Calculated properties

We ran r²SCAN+D3(BJ) on Cd5HgS4Se2 (No. 5) and found that its transverse acoustic velocity vT in polycrystalline form is 1.726 km/s and its elastic-constant Debye temperature TD is 200.2 K.